Q: What does r²SCAN+rVV10 give for orthorhombic Pt1 S2 Tl2 in Immm, no. 71?
A: The ΔH_f is -0.44 eV per atom.

Task: estimate the DFT-r2SCAN result for rhombohedral F6 Pb1 Pt1 in R-3m, no. 166.
Answer: shear modulus 21 GPa and E-modulus 57 GPa

Q: What does r²SCAN+U give for tetragonal Ca2 O4 V1 in I4/mmm, no. 139?
A: The maximum on-site magnetic moment is 0.75 μ_B, the spontaneous magnetization is 0.00 T and the FM stabilisation energy against the most favourable competing order is -78 meV per magnetic atom.

Task: estimate the r²SCAN+rVV10 result for YBiAl3Se5 in P-31m.
Answer: density ρ 4.62 g/cm³, ΔE vs. competing phases 89 meV per atom and E_coh per atom 4.20 eV per atom

Q: What does DFT-r2SCAN give for rhombohedral F6 Ge1 Zr1 in R-3, no. 148?
A: The total magnetic moment per atom is 0.00 μB per atom.

Q: What does r²SCAN+rVV10 give for rhombohedral Cl1 Sb3 Sr6 in R-3c, no. 167?
A: The volume is 35.8 Å^3/atom.

Q: What does r²SCAN+rVV10 give for orthorhombic As1 Cs1 Mn4 Se3 in Amm2, no. 38?
A: The maximum on-site magnetic moment is 4.01 μ_B, the spontaneous magnetization is 0.00 T and the FM stabilisation energy against the most favourable competing order is -434 meV per magnetic atom.

Q: What does DFT-r2SCAN give for triclinic Fe5 O12 Ti3 in P1, no. 1 (transition: Curie)?
A: The magnetic disordering energy is 70 meV per spin, the fraction of the local moment magnitude retained in the spin-disordered state is 100 % and the pressure change on spin disordering is 0.8 GPa.